Q: What does rigid-ion Morse (force field) give for MnAl2O4 spinel [Fd-3m] (-2.4% biaxial strain in the (001) plane)?
A: The V/N is 9.6 A^3/atom.

Q: What does DFT-PBEsol give for Zr2InB [P63/mmc, No. 194] (at the lattice parameters of Zr2InC)?
A: The DOS within ~0.2 eV of EF is 0.726 states/eV per atom.

Task: estimate the LAK result for LaRh2As2 [P4/nmm, No. 129] (+0.75% isotropic strain within the (001) plane).
Answer: DOS within ~0.2 eV of EF 0.649 states/eV per atom

Task: estimate the rVV10 result for Bi4SeTe5 [Cm, No. 8].
Answer: V/N 34.7 A^3/atom